According to DFT (r2SCAN), the yttrium niobium selenide YNbSe4 (I41/a, #88) (remark: doubtful) has a static dielectric constant κ of 24.3.
According to AM05, CdSnGe2As4 (I-4) (remark: doubtful: the cell and its end members may not have kept one structure) has a formation energy referenced to the I-42d phases of CdGeAs2 and SnGeAs2 of 34.41 meV/atom.
At the DFT (r2SCAN) level, Al3As5BGa (R3m, #160) (-1.5% biaxial strain in the (0001) plane) shows a strain-induced change in total energy of 5.369 meV/atom and an average in-plane stress (tensile positive) of -2.783 GPa.
At the SOGGA11 level, Ce2GeMn2Si (P4mm, #99) shows a density of states N(E) averaged over approximately EF ± 0.4 eV of 1.851 states/eV per atom and a formation energy referenced to the P4/nmm phases of CeMnSi and CeMnGe of 1.571 meV/atom.